Compound  Symmetry  System  measured  Theory  Surface energy [J/m2]
As2 Eu3 S8 (0001) surface  No. 167  terminated by As over 3 S  -  r2SCAN+rVV10  0.44
CsCl-type CaPd (111) surface  No. 221  terminated by half a layer of Pd over Ca  -  r²SCAN  0.90
Bi1 Te2 Tl1 (10-11) surface  No. 166  terminated by half a layer of Tl over Te  -  r2SCAN+rVV10  0.43
O1 Sn1 (130) surface  No. 31  terminated by O1 Sn1 over O1 Sn1  -  r2SCAN+rVV10  0.48
Ca3 Ga4 Ge2 (001) surface  No. 12  terminated by Ga over Ca  -  r²SCAN  0.74
Ge1 Ir1 Mn1 Ti1 (100) surface  No. 216  terminated by half a layer of MnIr over TiGe  -  r²SCAN  2.83
Ba1 Dy2 Ni1 O5 (011) surface  No. 71  terminated by half a layer of Ba over O  -  r2SCAN+U  1.21
Ge (111) surface  -  terminated by Ge over Ge  surface energy 1.06 J/m² ((111) face, near liquid nitrogen temperature)  r²SCAN  1.35
C2H6O6P2Pu (100) surface  No. 14  terminated by H over 2 H  -  r2SCAN+rVV10  0.11
stannite Cu2HgGeS4  I-42m  (001) surface, ending in half a plane of Cu over 2 S  -  r²SCAN  0.37
As2 Ba2 Mg1 (100) surface  No. 36  terminated by As2 Ba2 Mg1 over As2 Ba2 Mg1  -  r2SCAN+rVV10  0.95
Ni1 S6 Ta3 (10-10) surface  No. 182  terminated by half a layer of Ta2S4 over NiTa2S4  -  r²SCAN  1.39
Ca5 N6 Si2 (11-1) surface  No. 12  terminated by Ca (out of CaN) over N (out of CaN) and Si  -  r²SCAN  1.24
EuGe2-type SrGe2 (0001) surface  -  terminated by half a layer of Sr over Ge  -  r²SCAN  0.91
C4 Sc2 Zr3 (001) surface  No. 12  terminated by Sc over C  -  r²SCAN  1.48
Al2 C1 Nb3 (110) surface  No. 213  terminated by 2 Nb over 2 Al  -  r²SCAN  2.38